Calculated properties

When a (10-10)-oriented film of GaN (about 11 Å thick, with scandium in place of the outermost gallium) is calculated with PBE, the mean nearest-neighbour (NN) spacing is 1.965 Å, the thickness between the outermost atoms is 9.478 Å and the nearest-neighbor distance between a substituted site and the rest of the film is 2.008 Å.
We ran PBE+D3(BJ) on a two-dimensional crystal of CeLaTeI2 in R3m (2 monolayers) and found that its mean nearest-neighbour (NN) spacing is 3.166 Å, its thickness between the outermost atoms is 18.66 Å and its average spacing between adjacent layers is 10.96 Å.
When the (100) surface of CdHg4S5 in I-4m2 (4.2 Å film) is calculated with PBE, the mean nearest-neighbour (NN) spacing is 2.495 Å, the height difference between the highest and lowest nuclei in the film is 2.547 Å and the shortest interatomic distance is 2.487 Å.
We ran PBE on a (010)-oriented surface of NbWMo2 in Cmm2 (9.1-Å-thick slab) and found that its mean nearest-neighbour (NN) spacing is 2.704 Å, its height difference between the highest and lowest nuclei in the film is 6.859 Å and its shortest interatomic distance is 2.657 Å.
When a (100)-oriented surface of MnP-type PtGe (8.7-Å-thick slab) is calculated with PBE, the mean nearest-neighbour (NN) spacing is 2.502 Å, the height difference between the highest and lowest nuclei in the film is 7.883 Å and the shortest interatomic distance is 2.468 Å.
When a two-dimensional crystal of Sb3Ga3Se6Te2S is calculated with PBEsol, the mean nearest-neighbour (NN) spacing is 2.657 Å, the thickness between the outermost atoms is 6.657 Å, the cell parameter a is 6.707 Å, the average bond length from Te to its 3 closest atoms is 2.937 Å and the average bond length from S to its 3 closest atoms is 2.605 Å.
We ran PBEsol on the (100) surface of LaSbTe in P4/nmm (4.4 Å film) and found that its mean nearest-neighbour (NN) spacing is 3.035 Å, its height difference between the highest and lowest nuclei in the film is 3.746 Å and its shortest interatomic distance is 2.933 Å.
When a (110)-oriented surface of TaMn2Al in Fm-3m (4.2-Å-thick slab) is calculated with PBEsol, the mean nearest-neighbour (NN) spacing is 2.434 Å, the height difference between the highest and lowest nuclei in the film is 2.471 Å and the shortest interatomic distance is 2.401 Å.
We ran PBE on a (11-20)-oriented surface of Li2TaSbO6 in R-3 (10.4-Å-thick slab) and found that its mean nearest-neighbour (NN) spacing is 1.938 Å, its height difference between the highest and lowest nuclei in the film is 9.702 Å and its shortest interatomic distance is 1.792 Å.
We ran PBEsol on the (11-20) surface of θ-TaN in P-6m2 (5.9 Å film) and found that its mean nearest-neighbour (NN) spacing is 2.102 Å, its height difference between the highest and lowest nuclei in the film is 4.179 Å and its shortest interatomic distance is 2.045 Å.
When a (100)-oriented surface of La2Cu2Cd in Cmmm (4.3-Å-thick slab) is calculated with PBE, the mean nearest-neighbour (NN) spacing is 2.760 Å, the height difference between the highest and lowest nuclei in the film is 2.472 Å and the shortest interatomic distance is 2.660 Å.
When a (100)-oriented surface of CsZr2As2 in I4/mmm (6.8-Å-thick slab) is calculated with PBEsol, the mean nearest-neighbour (NN) spacing is 2.857 Å, the height difference between the highest and lowest nuclei in the film is 4.705 Å and the shortest interatomic distance is 2.569 Å.